Computed values

We ran DD-r2SCAN on the Ga–vacancy complex (Ga_Al–V_O) in corundum (Al₂O₃) (most stable geometry for each charge state) (remark: not checked against measurements) and found that its relaxation volume in charge state 0 is 1.1 Å³, its biaxial strain coefficient of the formation energy, (001) plane, tensile strain positive, charge state q = 0 is -21 meV/%, its lowest slope of formation energy vs. tensile strain among defect orientations, uniaxial stress along [100], charge 0 is -53 meV/% and its strain sensitivity of the defect formation energy under [100] uniaxial tensile stress, signed maximum over orientations (q = 0) is 32 meV/%.
We ran DFT (r2SCAN) on the Sc–W complex (Sc_Hf–W_Hf) in baddeleyite-type HfO₂ (most stable geometry for each charge state) (remark: not checked against measurements) and found that its relaxation volume in charge state +1 with the Fermi level at the valence band maximum is -5.9 Å³, its charge-state +1 relaxation volume, Fermi level pinned to the conduction band edge is -5.1 Å³, its dE_f/dε_∥ ((001) biaxial strain, tension positive, charge state +1, EF = E_VBM) is 115 meV/% and its ∂E_form/∂ε for [100] uniaxial loading with free lateral relaxation, tensile strain positive, charge +1, Fermi energy at the VBM is 64 meV/%.